Calculated properties

Compound	Space group	Method	Remark	Mean electron effective mass [m_e]
Al<sub>7</sub>P<sub>2</sub>AsSb<sub>4</sub>	R3m	PBEsol	doubtful: the gap is so narrow that the bands may be inverted	0.13